First-principles data

SrPtCl6 (space group R-3m), on the lattice of SrPtBr6 / rVV10 / calculated E_gap 1.60 eV